Relaxed structures from a DFT study of V on Si's site at the 90° Shockley partial in Si (Fd-3m)

They can include metastable forms and reference structures, such as a clean host or a free molecule. Learned potentials proposed many of the starting structures, and made any amorphous part.

The defect in the dipole's cell (Si575V, net moment 1 μB), relaxed in r2SCAN:
576
Lattice="18.8433 -18.9121 -0.0004 21.0148 18.9121 -0.0003 0 0 15.3992" pbc="T T T"
Si 16.437 -13.003 0.035
Si 23.079 -12.992 0.043
Si 18.656 -12.212 0.033
Si 25.253 -12.159 0.038
Si 11.926 -9.852 0.026
Si 7.475 -6.653 0.047
Si 9.706 -5.785 0.043
Si 30.71 5.784 0.039
Si 32.939 6.658 0.038
Si 26.256 9.057 0.001
Si 28.494 9.86 0.029
Si 15.164 12.166 0.031
Si 21.752 12.209 0.031
Si 17.336 12.997 0.029
Si 23.967 12.998 0.042
Si 20.998 -16.153 0.091
Si 16.519 -15.368 0.068
Si 9.696 -3.369 0.064
Si 31.768 -2.816 0.091
Si 5.062 -2.747 0.101
Si 37.839 -0.406 0.117
Si 35.511 0.363 0.106
Si 35.311 2.738 0.062
Si 8.645 2.896 0.128
Si 30.708 3.355 0.052
Si 4.333 3.567 0.096
Si 17.234 15.35 0.071
Si 23.866 15.358 0.08
Si 19.406 16.162 0.073
Si 2.467 0.402 0.177
Si 4.728 -0.393 0.253
Si 9.091 0.618 0.53
Si 31.024 -0.622 0.713
Si 11.362 0.627 1.425
Si 28.861 -0.679 1.613
Si 15.751 -0.397 1.696
Si 26.381 -3.634 1.837
Si 13.152 -3.473 1.824
Si 19.904 -3.544 1.837
Si 28.583 -2.974 1.83
Si 15.454 -2.742 1.823
Si 22.141 -2.738 1.834
Si 22.399 -0.387 1.79
Si 18.015 0.391 1.764
Si 24.648 0.412 1.758
Si 18.289 2.739 1.821
Si 24.961 2.756 1.85
Si 11.775 2.909 1.786
Si 20.526 3.545 1.838
Si 13.991 3.593 1.807
Si 14.052 5.931 1.846
Si 21.935 -9.857 1.92
Si 15.291 -9.841 1.924
Si 28.52 -9.798 1.872
Si 17.524 -9.058 1.915
Si 24.13 -9.056 1.914
Si 30.739 -6.792 1.875
Si 17.56 -6.694 1.877
Si 24.145 -6.717 1.878
Si 26.346 -5.96 1.861
Si 32.907 -5.959 1.95
Si 13.086 -5.854 1.877
Si 19.794 -5.903 1.873
Si 27.255 3.499 1.864
Si 20.633 5.904 1.871
Si 27.331 5.874 1.899
Si 16.259 6.698 1.868
Si 22.866 6.697 1.883
Si 9.684 6.798 1.864
Si 16.281 9.042 1.904
Si 22.9 9.061 1.916
Si 11.905 9.805 1.873
Si 18.477 9.849 1.912
Si 25.13 9.848 1.929
Si 18.438 12.204 1.947
Si 17.669 -16.15 1.998
Si 19.871 -15.359 2.004
Si 13.083 -13.02 1.967
Si 19.772 -13.003 1.963
Si 15.31 -12.213 1.957
Si 21.971 -12.209 1.961
Si 10.813 -9.025 1.952
Si 10.828 -6.619 1.956
Si 6.318 -5.884 1.976
Si 32.849 -3.616 2.003
Si 6.244 -3.512 2.011
Si 34.984 -2.755 2.008
Si 8.466 -2.647 2.025
Si 38.944 0.398 2.044
Si 31.938 2.67 2.023
Si 5.434 2.769 2.03
Si 34.165 3.518 1.994
Si 7.564 3.66 2.039
Si 7.505 5.992 1.969
Si 29.593 6.627 1.955
Si 29.609 9.034 1.955
Si 25.107 12.219 1.961
Si 20.634 13.003 1.957
Si 20.525 15.361 1.995
Si 22.722 16.153 2.007
Si 1.363 -0.404 2.073
Si 34.563 -0.416 2.134
Si 5.803 0.423 2.197
Si 8.083 -0.311 2.387
Si 32.289 0.335 2.4
Si 12.38 -0.304 3.421
Si 27.975 0.318 3.564
Si 14.677 0.404 3.599
Si 12.028 -2.645 3.741
Si 19.082 -0.401 3.704
Si 25.705 -0.403 3.666
Si 21.334 0.407 3.721
Si 14.999 2.748 3.724
Si 10.771 3.757 3.736
Si 18.635 -9.845 3.846
Si 25.222 -9.831 3.843
Si 20.849 -9.053 3.841
Si 27.419 -9.057 3.801
Si 14.168 -9.048 3.845
Si 14.199 -6.667 3.807
Si 20.881 -6.695 3.805
Si 27.421 -6.738 3.789
Si 29.641 -6.063 3.791
Si 16.455 -5.903 3.798
Si 23.094 -5.894 3.8
Si 29.64 -3.76 3.767
Si 16.556 -3.54 3.756
Si 23.192 -3.537 3.77
Si 18.818 -2.753 3.76
Si 25.41 -2.752 3.757
Si 28.383 2.663 3.774
Si 21.606 2.758 3.766
Si 17.224 3.532 3.75
Si 23.864 3.552 3.777
Si 17.327 5.887 3.786
Si 23.969 5.914 3.809
Si 10.778 6.062 3.777
Si 12.998 6.736 3.777
Si 19.541 6.692 3.799
Si 26.221 6.686 3.825
Si 13.002 9.055 3.798
Si 19.573 9.051 3.831
Si 15.196 9.838 3.827
Si 21.787 9.848 3.844
Si 20.996 -16.154 3.935
Si 16.545 -15.351 3.922
Si 16.449 -12.991 3.887
Si 23.076 -12.996 3.891
Si 18.665 -12.205 3.884
Si 25.25 -12.163 3.888
Si 11.928 -9.848 3.876
Si 7.475 -6.651 3.896
Si 9.707 -5.785 3.893
Si 9.697 -3.369 3.914
Si 5.064 -2.746 3.945
Si 35.346 2.761 3.93
Si 30.718 3.385 3.92
Si 4.331 3.564 3.943
Si 30.711 5.801 3.895
Si 32.945 6.663 3.89
Si 26.253 9.064 3.855
Si 28.494 9.862 3.879
Si 15.164 12.176 3.865
Si 21.754 12.209 3.875
Si 17.34 12.999 3.877
Si 23.968 12.999 3.888
Si 17.242 15.352 3.922
Si 23.869 15.359 3.924
Si 19.416 16.162 3.929
Si 31.765 -2.875 3.951
Si 37.92 -0.395 4
Si 2.461 0.4 4.002
Si 35.656 0.402 4.032
Si 8.644 2.897 3.977
Si 4.724 -0.392 4.087
Si 31.313 -0.605 4.397
Si 9.088 0.618 4.379
Si 11.359 0.627 5.274
Si 29.066 -0.619 5.366
Si 15.753 -0.397 5.553
Si 22.411 -0.388 5.644
Si 18.019 0.391 5.628
Si 24.666 0.406 5.613
Si 11.774 2.909 5.636
Si 28.519 -9.803 5.723
Si 30.739 -6.796 5.722
Si 17.561 -6.691 5.729
Si 24.164 -6.697 5.729
Si 13.088 -5.852 5.728
Si 19.794 -5.902 5.726
Si 26.37 -5.929 5.711
Si 26.432 -3.592 5.683
Si 13.153 -3.472 5.675
Si 19.902 -3.543 5.693
Si 28.646 -2.906 5.67
Si 15.456 -2.742 5.676
Si 22.136 -2.738 5.693
Si 18.288 2.741 5.676
Si 24.971 2.753 5.695
Si 20.524 3.545 5.695
Si 27.271 3.491 5.705
Si 13.989 3.594 5.657
Si 14.052 5.933 5.698
Si 20.632 5.905 5.723
Si 27.336 5.871 5.744
Si 16.26 6.696 5.712
Si 22.863 6.7 5.738
Si 9.683 6.794 5.714
Si 16.284 9.038 5.742
Si 11.903 9.801 5.722
Si 13.089 -13.012 5.819
Si 19.784 -12.993 5.814
Si 15.317 -12.207 5.808
Si 21.982 -12.199 5.811
Si 15.294 -9.837 5.775
Si 21.946 -9.845 5.77
Si 17.526 -9.054 5.767
Si 10.815 -9.021 5.803
Si 24.142 -9.04 5.764
Si 10.829 -6.616 5.806
Si 32.918 -5.988 5.801
Si 6.315 -5.88 5.824
Si 32.86 -3.655 5.85
Si 34.178 3.528 5.848
Si 7.503 5.989 5.82
Si 29.593 6.64 5.807
Si 29.608 9.043 5.806
Si 22.898 9.063 5.768
Si 18.48 9.846 5.759
Si 25.128 9.851 5.782
Si 18.447 12.199 5.791
Si 25.104 12.222 5.812
Si 20.643 12.998 5.805
Si 20.541 15.354 5.84
Si 17.693 -16.139 5.852
Si 19.889 -15.348 5.855
Si 6.241 -3.508 5.86
Si 34.989 -2.763 5.855
Si 8.464 -2.646 5.873
Si 1.415 -0.4 5.928
Si 39.03 0.414 5.902
Si 31.958 2.662 5.873
Si 5.429 2.768 5.88
Si 7.56 3.657 5.889
Si 22.735 16.151 5.856
Si 34.621 -0.414 5.997
Si 5.79 0.42 6.043
Si 8.075 -0.31 6.234
Si 32.345 0.324 6.23
Si 12.374 -0.304 7.27
Si 28.08 0.321 7.369
Si 14.669 0.404 7.448
Si 25.783 -0.393 7.498
Si 27.428 -6.731 7.638
Si 29.647 -6.055 7.636
Si 16.458 -5.899 7.65
Si 29.658 -3.751 7.611
Si 16.559 -3.537 7.609
Si 23.214 -3.527 7.618
Si 18.824 -2.75 7.616
Si 25.437 -2.736 7.602
Si 12.026 -2.645 7.59
Si 19.104 -0.401 7.563
Si 21.369 0.404 7.587
Si 14.997 2.748 7.574
Si 28.404 2.669 7.619
Si 21.616 2.757 7.617
Si 17.22 3.538 7.601
Si 23.876 3.544 7.628
Si 10.769 3.756 7.587
Si 17.323 5.894 7.637
Si 10.777 6.061 7.628
Si 12.995 6.74 7.629
Si 19.539 6.694 7.65
Si 16.46 -12.982 7.737
Si 23.079 -12.992 7.743
Si 18.674 -12.198 7.734
Si 25.253 -12.16 7.739
Si 11.932 -9.841 7.726
Si 18.642 -9.838 7.697
Si 25.226 -9.826 7.694
Si 27.423 -9.051 7.651
Si 14.172 -9.043 7.696
Si 20.857 -9.046 7.691
Si 14.202 -6.663 7.658
Si 20.891 -6.688 7.655
Si 7.472 -6.644 7.744
Si 23.106 -5.884 7.65
Si 9.705 -5.782 7.742
Si 30.72 5.813 7.74
Si 23.972 5.909 7.659
Si 26.225 6.678 7.674
Si 32.953 6.673 7.74
Si 13 9.061 7.651
Si 19.573 9.051 7.681
Si 26.254 9.06 7.703
Si 15.205 9.814 7.673
Si 21.786 9.849 7.696
Si 28.49 9.872 7.725
Si 15.185 12.142 7.704
Si 21.754 12.209 7.729
Si 17.353 12.987 7.721
Si 23.968 13 7.742
Si 21 -16.151 7.791
Si 16.561 -15.341 7.773
Si 9.694 -3.367 7.763
Si 31.795 -2.906 7.794
Si 5.065 -2.746 7.799
Si 37.99 -0.395 7.832
Si 35.759 0.417 7.847
Si 35.368 2.768 7.777
Si 8.642 2.897 7.827
Si 30.733 3.398 7.759
Si 4.334 3.567 7.797
Si 17.263 15.339 7.756
Si 23.869 15.36 7.779
Si 19.434 16.156 7.769
Si 4.731 -0.391 7.949
Si 2.473 0.403 7.872
Si 31.356 -0.634 8.205
Si 9.082 0.618 8.229
Si 11.355 0.626 9.123
Si 29.137 -0.597 9.221
Si 15.747 -0.396 9.398
Si 26.454 -3.576 9.532
Si 13.15 -3.471 9.524
Si 19.92 -3.537 9.543
Si 28.669 -2.878 9.51
Si 15.452 -2.741 9.524
Si 22.163 -2.731 9.545
Si 22.481 -0.386 9.504
Si 18.01 0.394 9.468
Si 24.776 0.395 9.485
Si 18.288 2.744 9.523
Si 24.991 2.749 9.546
Si 11.772 2.907 9.486
Si 20.525 3.548 9.541
Si 13.988 3.592 9.507
Si 14.051 5.931 9.547
Si 15.3 -9.83 9.625
Si 21.95 -9.842 9.621
Si 28.52 -9.795 9.574
Si 17.532 -9.049 9.617
Si 24.147 -9.033 9.614
Si 30.739 -6.775 9.577
Si 17.569 -6.686 9.579
Si 24.175 -6.688 9.579
Si 32.941 -6.031 9.635
Si 13.087 -5.85 9.577
Si 19.804 -5.896 9.577
Si 26.382 -5.915 9.56
Si 27.285 3.48 9.557
Si 20.632 5.907 9.573
Si 27.342 5.864 9.594
Si 16.258 6.698 9.568
Si 22.865 6.699 9.586
Si 29.59 6.659 9.643
Si 9.684 6.799 9.566
Si 16.282 9.042 9.604
Si 22.898 9.062 9.618
Si 29.606 9.055 9.648
Si 11.901 9.817 9.577
Si 18.48 9.842 9.61
Si 25.129 9.849 9.632
Si 18.446 12.193 9.643
Si 17.688 -16.142 9.71
Si 19.886 -15.349 9.71
Si 13.102 -13.001 9.668
Si 19.784 -12.992 9.667
Si 15.326 -12.199 9.658
Si 21.982 -12.197 9.663
Si 10.814 -9.016 9.652
Si 10.828 -6.613 9.655
Si 6.316 -5.882 9.677
Si 32.912 -3.715 9.659
Si 6.242 -3.51 9.714
Si 35.022 -2.779 9.685
Si 8.463 -2.647 9.726
Si 31.98 2.696 9.707
Si 5.433 2.77 9.733
Si 34.199 3.541 9.697
Si 7.562 3.661 9.74
Si 7.505 5.993 9.671
Si 25.105 12.22 9.663
Si 20.64 12.999 9.659
Si 20.536 15.355 9.696
Si 22.731 16.152 9.711
Si 1.406 -0.399 9.794
Si 34.751 -0.416 9.782
Si 39.013 0.409 9.778
Si 5.796 0.422 9.902
Si 32.526 0.376 9.905
Si 8.078 -0.31 10.089
Si 12.374 -0.304 11.12
Si 28.301 0.285 11.345
Si 14.669 0.404 11.296
Si 12.025 -2.645 11.441
Si 19.095 -0.4 11.395
Si 25.915 -0.401 11.39
Si 21.355 0.406 11.406
Si 14.997 2.748 11.423
Si 10.77 3.756 11.437
Si 18.641 -9.841 11.547
Si 25.234 -9.813 11.544
Si 14.172 -9.042 11.545
Si 20.858 -9.045 11.541
Si 27.432 -9.031 11.502
Si 14.202 -6.662 11.507
Si 20.898 -6.685 11.506
Si 27.445 -6.704 11.49
Si 29.66 -5.997 11.494
Si 16.457 -5.899 11.497
Si 23.116 -5.878 11.502
Si 29.666 -3.672 11.48
Si 16.558 -3.537 11.454
Si 23.238 -3.521 11.471
Si 18.82 -2.75 11.458
Si 25.472 -2.729 11.463
Si 28.43 2.664 11.469
Si 21.617 2.758 11.461
Si 17.22 3.537 11.451
Si 23.879 3.545 11.471
Si 17.324 5.893 11.489
Si 23.974 5.909 11.506
Si 10.777 6.061 11.477
Si 12.996 6.737 11.476
Si 19.539 6.695 11.501
Si 26.228 6.675 11.521
Si 13 9.058 11.498
Si 19.572 9.053 11.535
Si 15.199 9.828 11.536
Si 21.786 9.849 11.546
Si 21.001 -16.15 11.644
Si 16.541 -15.354 11.628
Si 16.451 -12.992 11.59
Si 23.083 -12.987 11.594
Si 18.668 -12.202 11.586
Si 25.257 -12.151 11.59
Si 11.933 -9.838 11.574
Si 7.474 -6.651 11.598
Si 9.705 -5.784 11.593
Si 9.694 -3.368 11.615
Si 31.86 -2.947 11.578
Si 35.343 2.746 11.642
Si 30.719 3.446 11.583
Si 4.335 3.57 11.648
Si 30.716 5.841 11.565
Si 32.952 6.679 11.585
Si 26.256 9.058 11.553
Si 28.493 9.863 11.58
Si 15.171 12.161 11.581
Si 21.753 12.209 11.581
Si 17.348 12.979 11.573
Si 23.967 12.999 11.592
Si 17.254 15.324 11.611
Si 23.867 15.359 11.632
Si 19.421 16.156 11.628
Si 5.063 -2.746 11.651
Si 37.941 -0.399 11.709
Si 2.468 0.403 11.731
Si 8.643 2.896 11.677
Si 4.728 -0.392 11.803
Si 35.683 0.384 11.754
Si 31.897 -0.647 11.903
Si 9.086 0.618 12.081
Si 11.357 0.627 12.974
Si 15.75 -0.396 13.245
Si 29.394 -0.479 13.346
Si 22.437 -0.388 13.32
Si 18.015 0.393 13.312
Si 24.708 0.397 13.275
Si 11.774 2.908 13.335
Si 28.518 -9.801 13.421
Si 30.73 -6.79 13.42
Si 17.56 -6.695 13.427
Si 24.193 -6.67 13.43
Si 13.087 -5.852 13.427
Si 19.795 -5.902 13.422
Si 26.405 -5.881 13.414
Si 13.151 -3.472 13.374
Si 19.908 -3.543 13.385
Si 26.513 -3.529 13.393
Si 28.74 -2.778 13.413
Si 15.453 -2.741 13.372
Si 22.145 -2.736 13.381
Si 18.289 2.742 13.372
Si 24.986 2.745 13.389
Si 20.526 3.547 13.387
Si 27.287 3.475 13.402
Si 13.989 3.593 13.356
Si 14.052 5.932 13.396
Si 20.633 5.906 13.421
Si 27.342 5.858 13.441
Si 16.258 6.699 13.419
Si 22.866 6.698 13.433
Si 9.683 6.795 13.413
Si 11.899 9.806 13.419
Si 13.071 -13.033 13.514
Si 19.783 -12.992 13.516
Si 15.302 -12.22 13.506
Si 21.983 -12.193 13.512
Si 15.288 -9.845 13.473
Si 21.956 -9.836 13.47
Si 17.521 -9.059 13.465
Si 10.814 -9.022 13.503
Si 24.155 -9.021 13.464
Si 10.828 -6.617 13.506
Si 32.906 -5.991 13.514
Si 6.317 -5.883 13.527
Si 34.997 -2.79 13.532
Si 34.393 -0.498 13.545
Si 31.877 2.629 13.49
Si 34.121 3.498 13.54
Si 7.504 5.99 13.519
Si 29.598 6.632 13.502
Si 16.281 9.043 13.457
Si 29.61 9.037 13.505
Si 22.899 9.062 13.467
Si 18.477 9.847 13.464
Si 25.13 9.848 13.48
Si 18.441 12.201 13.501
Si 25.105 12.219 13.512
Si 20.637 12.999 13.51
Si 20.529 15.354 13.548
Si 17.683 -16.146 13.558
Si 19.882 -15.35 13.559
Si 32.859 -3.658 13.563
Si 6.242 -3.512 13.564
Si 8.464 -2.647 13.576
Si 1.393 -0.403 13.649
Si 38.992 0.404 13.634
Si 5.433 2.768 13.582
Si 7.562 3.659 13.59
Si 22.725 16.151 13.563
Si 5.797 0.421 13.752
Si 8.08 -0.311 13.939
V 31.906 0.218 14.04
Si 12.377 -0.304 14.969
Si 27.974 0.321 15.113
Si 14.673 0.404 15.145
Si 19.094 -0.402 15.243
Si 25.706 -0.393 15.218
Si 27.424 -9.048 15.349
Si 27.43 -6.727 15.339
Si 29.651 -6.053 15.343
Si 16.454 -5.903 15.346
Si 23.099 -5.891 15.346
Si 29.66 -3.747 15.328
Si 16.557 -3.54 15.303
Si 23.205 -3.535 15.309
Si 18.82 -2.753 15.306
Si 25.425 -2.742 15.299
Si 12.027 -2.646 15.29
Si 21.352 0.405 15.251
Si 14.999 2.747 15.273
Si 21.614 2.757 15.309
Si 17.222 3.535 15.299
Si 23.875 3.545 15.316
Si 10.772 3.757 15.286
Si 17.325 5.891 15.338
Si 10.778 6.062 15.326
Si 12.997 6.739 15.325
Si 19.54 6.694 15.35
Si 12.999 9.059 15.346
Si 18.632 -9.85 15.394
Si 25.226 -9.824 15.392
Si 14.166 -9.051 15.394
Si 20.848 -9.054 15.388
Si 14.199 -6.669 15.356
Si 20.884 -6.695 15.351
Si 28.371 2.659 15.351
Si 23.974 5.908 15.353
Si 26.227 6.676 15.368
Si 19.572 9.053 15.384
Si 15.196 9.832 15.386
Si 21.786 9.849 15.396
